{"compound": "As2Ni3Pb2", "space_group": "P-3m1, #164", "method": "DFT (r2SCAN)", "mass density [g/cm^3]": 9.57, "cohesive energy (E_coh) [eV atom⁻¹]": 3.77, "density of states at the Fermi level [per eV per atom]": 0.382}
{"compound": "BaNiS2", "space_group": "P4/nmm, #129", "method": "DFT (PBE)", "mass density [g/cm^3]": 4.95, "decomposition energy ΔEd (compound minus competing phases) [meV per atom]": 29, "cohesive energy (E_coh) [eV atom⁻¹]": 4.42, "density of states at the Fermi level [per eV per atom]": 0.35, "experimental value": "density 4.93 g/cm³ (tetragonal, single crystal, from cell volume, X-ray)"}
{"compound": "C2NbZr", "space_group": "R-3m, #166", "method": "DFT (r2SCAN)", "mean atomic volume [A^3/atom]": 12.1}
{"compound": "CRe2", "space_group": "P6_3/mmc, #194", "method": "DFT (r2SCAN)", "E_f [eV atom⁻¹]": -0.09}
{"compound": "O5SeY2", "space_group": "Cmc2_1, #36", "method": "r2SCAN+rVV10", "mean atomic volume [A^3/atom]": 14.6}
{"compound": "AlRu2Y2", "space_group": "C2/c, #15", "system": "(1 1 -1) facet", "method": "RPBE", "remark": "on (11−1), nearest to Ru", "Ea(N2(g) dissociative adsorption, RPBE) [eV]": 0.09, "RPBE activation energy for N2* dissociation [eV]": 1.26, "ETS for N2 dissociation in RPBE [eV]": 0.09, "RPBE dissociative adsorption energy of N2 (adjacent fragments) [eV]": -1.36}
{"compound": "LiMg5O8Ta", "space_group": "Immm, #71", "method": "DFT (r2SCAN)", "mean atomic volume [A^3/atom]": 10.3}
{"compound": "hBN with C on B(0,-1) B(1,1) N(-1,-2) N(0,0) and O on N(-1,0) and Be on B(-1,0)", "method": "ΔSCF with r2SCAN", "triplet-state energy [eV]": 2.81}
{"compound": "GeO5S", "space_group": "C2/c, #15", "method": "DFT (r2SCAN)", "magnetic moment [Bohr magnetons per atom]": 0.00}
{"compound": "PbCu2SiS4", "space_group": "Cc", "method": "DFT (r2SCAN)", "mean atomic volume [A^3/atom]": 20.8}
{"compound": "Zn3PI3", "space_group": "Pm", "method": "hybrid DFT (HSE06)", "theoretical energy band gap [eV]": 3.07}
{"compound": "GdHTe", "space_group": "P-6m2", "system": "U: 5, valence: 3", "method": "r2SCAN+U, with Gd³⁺ and U = 5 eV", "r2SCAN+U energy of the highest occupied 4f state [eV]": -7.8, "lowest empty 4f level in r2SCAN+U [eV]": 3.9}